DFT results

unsupported (101) nanosheet comprising 8 cationic layers of orthorhombic Pca21-ZrO2, biaxially strained by -1.5%, positive and negative faces capped with OH⁻ and H⁺ respectively, 1 of each per 36 Å² cell, polar axis [001] by HSE06 on r2SCAN+rVV10 geometries (remark: not checked against measurements; sensitive to the arrangement of H; the k-mesh can miss a band edge) → ionisation energy (polarization's positive face) 6.82 eV, ionisation energy (polarization's negative face) 6.79 eV, electron affinity (polarization's positive face) 1.69 eV, electron affinity (polarization's negative face) 1.66 eV, theoretical band gap (counting any surface states) 5.13 eV
unsupported (011) nanosheet comprising 10 cationic layers of orthorhombic Pca21-Hf0.5Zr0.5O2, P ∥ c, alternating Hf/Zr planes, unpassivated by one-shot HSE06 on r2SCAN+rVV10 orbitals and geometries (remark: this method missed its lab check; it may have no barrier to the lower form; only metastable; the k-mesh can miss a band edge) → ionisation energy (from the bulk band edge, polarization's positive face) 6.03 eV, ionisation energy (from the bulk band edge, polarization's negative face) 8.49 eV
unsupported (011) nanosheet comprising 8 cationic layers of orthorhombic Pca21-HfO2, polar c axis, 1 O replaced by N on the positive surface and 1 by F on the negative surface per 37 Å² cell by HSE06 on r2SCAN+rVV10 geometries (remark: not checked against measurements; the k-mesh can miss a band edge) → ionisation energy (polarization's positive face) 6.53 eV, ionisation energy (polarization's negative face) 6.68 eV, electron affinity (polarization's positive face) 1.47 eV, electron affinity (polarization's negative face) 1.62 eV, theoretical band gap (counting any surface states) 5.05 eV
unsupported (100) nanosheet comprising 6 cationic layers of orthorhombic Pca21-Hf0.5Zr0.5O2, polar axis c, Hf and Zr in alternate planes, 1×2 cell, bare, doped with 1 Ti for Hf per 51 Å² cell, dopants in the middle layers by one-shot HSE06 on r2SCAN+rVV10 orbitals and geometries (remark: not checked against measurements; the doped film is only metastable; the k-mesh can miss a band edge) → ionisation energy (face with the higher vacuum level before doping) 8.36 eV, ionisation energy (face with the lower vacuum level before doping) 8.18 eV, electron affinity (face with the higher vacuum level before doping) 3.50 eV, electron affinity (face with the lower vacuum level before doping) 3.32 eV, theoretical band gap (counting any surface states) 4.86 eV
unsupported (100) nanosheet of 8 cation layers taken from cubic rock-salt MgO (Fm-3m), cell: 2×2, cell area: 35 Å², HCl uptake: 2 per face per cell by one-shot HSE06 on r2SCAN+rVV10 orbitals and geometries (remark: not checked against measurements; sensitive to the arrangement of H; the k-mesh can miss a band edge) → ionisation energy (face with the higher vacuum level) 9.36 eV, ionisation energy (face with the lower vacuum level) 7.72 eV, electron affinity (face with the higher vacuum level) 4.24 eV, electron affinity (face with the lower vacuum level) 2.60 eV, theoretical band gap (counting any surface states) 5.12 eV
free-standing (-111) slab of monoclinic (P21/c) ZrO2 with 6 cation layers, clean surfaces, 2 Al substituting for Zr and 1 O vacancy per 44 Å² cell, dopants in the subsurface (second) cation layer by r2SCAN+rVV10 (remark: not checked against measurements; the k-mesh can miss a band edge) → ionisation energy (face near the dopants) 6.64 eV, ionisation energy (far face) 6.85 eV, electron affinity (face near the dopants) 2.60 eV, electron affinity (far face) 2.81 eV, theoretical band gap (counting any surface states) 4.04 eV
free-standing (100)-oriented anatase TiO2 film (I41/amd, 8 cation layers thick), 2×1 cell, with 4 × (O replaced by 2 F) on each face per 72 Å² cell by one-shot HSE06 on r2SCAN+rVV10 orbitals and geometries (remark: this method missed its lab check; the k-mesh can miss a band edge) → ionisation energy (from the bulk band edge, mean of both faces) 10.40 eV
freestanding (100)-oriented film of θ-phase Al2O3 (C2/m, 6 cation layers thick), 2×1 slab supercell, top and bottom each binding 1 NH3 per 33 Å² cell, (hkl) in the 11.8 × 2.9 × 5.6 Å setting by r2SCAN+rVV10 (remark: not checked against measurements; sensitive to the arrangement of H; the k-mesh can miss a band edge) → ionisation energy (mean of both faces) 4.43 eV